r²SCAN run on AuTl₅Bi₂ (space group C2/c), (101) surface plane (remark: on (101), C next to Tl, H to Au) finished: E_a(CH₄(g) dissociative adsorption, r2SCAN) = 2.635 eV, energy of the CH₄ dissociation transition state with the r2SCAN functional = 2.64 eV
r²SCAN run on Cu₈Sn (space group I4/mmm), (301) surface plane (remark: on (301), next to Cu) finished: E_a(CH₄(g) dissociative adsorption, r2SCAN) = 1.377 eV, r²SCAN barrier height ΔE‡ for dissociating adsorbed CH₄ = 1.44 eV, energy of the CH₄ dissociation transition state with the r2SCAN functional = 1.38 eV, CH₄ dissociated-state energy with the fragments next to each other (r2SCAN meta-GGA) = 0.49 eV
r²SCAN run on CaRhIn₄ (space group Pmma), (211) surface plane (remark: on (211), next to Rh) finished: E_a(CH₄(g) dissociative adsorption, r2SCAN) = 0.693 eV, r²SCAN barrier height ΔE‡ for dissociating adsorbed CH₄ = 0.90 eV, energy of the CH₄ dissociation transition state with the r2SCAN functional = 0.69 eV
r²SCAN run on YZr2N3 (space group C2/m), (10-1) surface (remark: on (10−1), C next to Zr, H to N, Y and Zr) finished: E_a(CH₄(g) dissociative adsorption, r2SCAN) = 0.949 eV, r²SCAN barrier height ΔE‡ for dissociating adsorbed CH₄ = 1.09 eV, energy of the CH₄ dissociation transition state with the r2SCAN functional = 0.95 eV
r²SCAN run on ordered Hf₀.₂Zr₀.₈N (space group R3̄m), (011̄2) surface plane (remark: on (01−12), next to Zr) finished: E_a(CH₄(g) dissociative adsorption, r2SCAN) = 0.778 eV, r²SCAN barrier height ΔE‡ for dissociating adsorbed CH₄ = 0.97 eV, energy of the CH₄ dissociation transition state with the r2SCAN functional = 0.78 eV, CH₄ dissociated-state energy with the fragments next to each other (r2SCAN meta-GGA) = -1.71 eV
r²SCAN run on Ba8Nb7O24 (space group P-3m1), (0001) surface (remark: on (0001), C next to Ba and Nb, H to O) finished: E_a(CH₄(g) dissociative adsorption, r2SCAN) = 2.671 eV, r²SCAN barrier height ΔE‡ for dissociating adsorbed CH₄ = 2.81 eV, energy of the CH₄ dissociation transition state with the r2SCAN functional = 2.67 eV
r²SCAN run on Ga2Ti7O6 (space group C2/m), (40-1) surface (remark: on (40−1), next to Ti) finished: E_a(CH₄(g) dissociative adsorption, r2SCAN) = 0.826 eV, r²SCAN barrier height ΔE‡ for dissociating adsorbed CH₄ = 0.97 eV, energy of the CH₄ dissociation transition state with the r2SCAN functional = 0.83 eV
r²SCAN run on B2 SrCd, (110) surface plane (remark: on (110), C next to Sr, H to Cd and Sr) finished: E_a(CH₄(g) dissociative adsorption, r2SCAN) = 1.151 eV, energy of the CH₄ dissociation transition state with the r2SCAN functional = 1.15 eV